DFT results

[r²SCAN+rVV10] clean AlN(10-10) surface, etch step CF3I(g) → CF2 (on 1 Al) + F (on 1 Al) + I (on 1 Al), where the CF2 is held only through its F, with no bond from its C to the surface (CF3I breaking its C-I bond), 0.93 nm² surface cell (remark: not checked against measurements; a far lower form of the product probably exists): activation energy of the reverse reaction = 1.04 eV
[r²SCAN+rVV10] rock-salt GaN co-doped with 12.5 at.% Li and 25 at.% Ti (cation basis), 0 GPa, Ga30Ti12Li6N48 quasirandom supercell, single configuration (remark: the same calculation in HSE06 missed its lab check): computed electronic band gap (counting any defect levels) = 0.96 eV
[RPBE//rev-vdW-DF2] AlH(CH3)2 adsorbed on Al-terminated γ-TiAl(110) precovered with 7.3 I per nm², 1.37 nm² cell (remark: the same calculation in rev-vdW-DF2 missed its lab check on clean surfaces; the surface itself rearranges; the layer rearranges into a lower form than its reference; an adsorbed state may be short-lived; the layer has a lower arrangement that the search missed; the search may have missed a lower arrangement of the layer; may include a further rebuilding of the surface; it binds differently on the clean surface): change in adsorption energy relative to the clean surface (positive = weaker binding) = 0.71 eV
[r²SCAN] wurtzite-structure ZnO with 2.08% cation-site occupancy by tin and 2.08% charge-compensating metal-site vacancies, cell relaxed to zero stress, single Zn46SnO48 SQS, lowest-energy polarization inversion path found with no imposed uniformity, 48 f.u. (remark: not checked against measurements): ferroelectric switching barrier = 51.0 meV per formula unit
[harmonic transition-state theory on r²SCAN+rVV10//rev-vdW-DF2] bond-breaking step that turns adsorbed CH3CHCCHCCHCH into adsorbed CH3CCCHCCHCH plus hydrogen adatom on Co/Si-terminated CoSi2(110) (remark: the same calculation in rev-vdW-DF2 missed its lab check on barriers): log10 of the forward rate coefficient in s⁻¹ at 200 °C = 1.7, log10 of the forward rate coefficient in s⁻¹ at 300 °C = 3.6, log10 of the forward rate coefficient in s⁻¹ at 400 °C = 5.0, log10 of the reverse rate constant in s⁻¹ at 300 °C, per site at unit coverages = 8.3
[HSE06 on r²SCAN geometries] non-crystalline In-Ga oxide of metal composition In:Ga = 1:1, O atom (bonded to 2 In and 1 Ga at 1.83 to 2.10 Å), pristine, quenched model 6 (remark: such values missed their lab check; a learned potential made the glass): nuclear quadrupole coupling constant C_Q of ¹⁷O = 4.50 MHz
[PBE0-D3(BJ)//ωB97X-D3(BJ)] gas-phase abstraction Pt(CH3)3Cp + NH2 → Pt(CH2)(CH3)2Cp + NH3 (remark: the same calculation in ωB97M-V missed its lab check on activation energies): enthalpic barrier at 298 K from infinitely separated reactants along the doublet reaction path = 6.2 kJ mol⁻¹
[r²SCAN] zinc-blende GaAs (space group F-43m), S on As's site next to Si on Ga's site, charge 0, C3v symmetry, local vibrational mode: the highest of 3, shared by the defect's S and Si, 2-fold degenerate: fraction of the mode's kinetic energy localized on the defect's S atom = 0.59, fraction of the mode's kinetic energy localized on the defect's Si atom = 0.17, maximum kinetic energy distribution (KED) fraction among the 3 gallium atoms 2.34 Å from the defect's sulfur = 0.04, kinetic energy fraction of the mode localized on the 2nd largest contributor of the 3 Ga neighbors at 2.34 Å from the defect S = 0.04, 3rd highest kinetic energy distribution (KED) fraction among the 3 gallium atoms 2.34 Å from the defect's sulfur = 0.04, kinetic energy distribution (KED) fraction for the more strongly contributing of 2 As atoms located 2.44 Å from the defect Si = 0.02
[r²SCAN+rVV10] (SH + H)/Ge(100)-(2×1) with one pair on every dimer and all pairs oriented alike along the row, band of the Ge-S stretch of SH bonded to Ge (2 modes per cell) at the reacting site before the step S-H* + SiMe3(NMe2) → S-SiMe3* + HNMe2, cell area 1.3 nm²: ⟨d⟩ of the stretching bonds = 2.256 Å, interatomic force constant along the bond axis, from the Cartesian Hessian = 9.8 eV/Å²
[rev-vdW-DF2//r²SCAN+rVV10] rearranged form of fluorinated α-Al2O3(1-102), with terminal F and bridging F, after replacing 2.5 O per nm² by 2 F each, reaction O(surface) + 2 HF(g) → 2 F(surface) + H2O(g), 1.22 nm² surface cell (remark: not checked against measurements; a rebuilt layer, which a real surface needn't reach): avg. reaction energy, zero to current coverage = -1.65 eV, coverage-averaged reaction energy, 1.6 nm⁻² → this coverage = -1.52 eV
[harmonic transition-state theory on r²SCAN+rVV10//rev-vdW-DF2] AlH3I(ads) → AlH2I(ads) + H(ads) on Al-terminated D023-ZrAl3(110) (remark: the same calculation in rev-vdW-DF2 missed its lab check on barriers): log10 of the forward rate coefficient in s⁻¹ at 200 °C = 12.1, log10 of the forward rate coefficient in s⁻¹ at 300 °C = 12.3, log10 of the forward rate coefficient in s⁻¹ at 400 °C = 12.5, log10 of the reverse rate constant in s⁻¹ at 300 °C, per site at unit coverages = 10.2
[RPBE on rescaled r²SCAN geometries] ScAl (space group Pm-3m), migration of the B interstitial (remark: not checked against measurements; the whole cell distorts at a saddle, so it may depend much on the cell's size): activation barrier for 3D migration neglecting zero-point vibrational energy = 0.71 eV, energy barrier to diffusion in 3D with zero-point vibrational energy from r2SCAN = 0.66 eV